DFT results

compound  space group  system  method  E_vac − E_F [eV]
Ti2TaMo3  P3m1, no. 156  (11-20) slab, 6.8 Å film  HSEsol  4.9
Zr2Ge  -  film, in (101) orientation,, about 10 Å thick, with Al for the outermost Ge  AM05  3.1
Sc3Ru2Ni  P4/mmm, no. 123  (110) slab, 4.5 Å film  WC  3.6
La2IrGe  -  film, in (100) orientation,, about 11 Å thick (on the ordered crystal's own axes)  GGA-PBEsol  3.3
Ni3AuSn6  R-3m, no. 166  (11-20) slab, 8.5 Å film  v2-sregTM  4.5
FeCo3Ni8  P-31m  (10-10) surface, 3.7 Å film  PBEsol+SOC  4.6
BaY4In5  P4/mmm, no. 123  (110) slab, 5.3 Å film  WC  2.7
CoCu4  R-3m  (10-11) surface, 8.6 Å film  r²SCAN  4.5